Q: What does r2SCAN+rVV10 give for monoclinic C8 F8 N8 Po1 S7 Sn8 [Cm]?
A: The volume is 20.0 Å³ per atom.

Task: estimate the r2SCAN+rVV10 result for triclinic In1 Se3 [P1].
Answer: volume 28.9 Å³ per atom

Task: estimate the HSE06+D3 result for tetragonal Cs1 N2 Ta1 [I-42d].
Answer: volume 20.4 Å³ per atom

Task: estimate the r2SCAN meta-GGA result for tetragonal Pd5 Si1 Sn1 [P4/mmm].
Answer: volume 15.7 Å³ per atom

Task: estimate the r2SCAN meta-GGA result for tetragonal B1 Sc16 Zr48 [I4/mmm] (no spin).
Answer: volume 23.2 Å³ per atom

Q: What does DFT-LDA give for rhombohedral La4 S3 Te1 [R-3m]?
A: The volume is 25.8 Å³ per atom.

Q: What does r2SCAN+rVV10 give for rhombohedral Sb4 Se3 Te3 [R3m]?
A: The volume is 30.0 Å³ per atom.

Task: estimate the r2SCAN meta-GGA result for orthorhombic Al1 As3 Ca3 [Pnma].
Answer: volume 24.5 Å³ per atom

Q: What does r2SCAN meta-GGA give for tetragonal Ca1 Mg4 Zn2 [I4/mmm]?
A: The volume is 21.3 Å³ per atom.

Q: What does r2SCAN meta-GGA give for tetragonal Ga1 Ge2 Np1 [P4/mmm]?
A: The volume is 19.3 Å³ per atom.

Q: What does r2SCANh give for monoclinic Al16 N16 O15 Se1 Zn16 [Cm]?
A: The volume is 11.2 Å³ per atom.

Q: What does r2SCANh give for monoclinic As16 P16 Si17 Zn15 [C2] (no spin)?
A: The volume is 20.1 Å³ per atom.

Q: What does r2SCAN+rVV10 give for tetragonal La1 Mn1 Sb2 [P4/nmm]?
A: The volume is 26.4 Å³ per atom.

Task: estimate the r2SCAN+rVV10 result for tetragonal Cd1 S1 Se4 Zn4 [I-4].
Answer: volume 22.8 Å³ per atom

Q: What does r2SCAN meta-GGA give for tetragonal Cd3 Mg2 S4 Te1 [I-4m2]?
A: The volume is 26.0 Å³ per atom.

Task: estimate the r2SCAN+rVV10 result for rhombohedral Ag2 Bi4 Te7 [R-3m].
Answer: volume 31.6 Å³ per atom